## (101) NdPd2Ge surface (#62)
RPBE results
RPBE E_ads(H2S, molecular): -0.43 eV

## (001) Pt7InSi2 surface (#139)
RPBE results
RPBE E_ads(H2S, molecular): -0.46 eV

## (001) Ca5Pd2Sb surface (#140)
RPBE results
RPBE E_ads(H2S, molecular): -0.37 eV

## Ni6Si2B (P-62m), (11-21) surface
RPBE results
RPBE E_ads(H2S, molecular): -0.50 eV

## (001) Tb5Pd2Sb surface (#140)
RPBE results
RPBE E_ads(H2S, molecular): -0.41 eV

## (20-1) Pd4AuB surface (#15)
RPBE results
RPBE E_ads(H2S, molecular): -0.26 eV

## Fe2CoB2 (P4/mbm), (201) surface
RPBE results
RPBE E_ads(H2S, molecular): -0.25 eV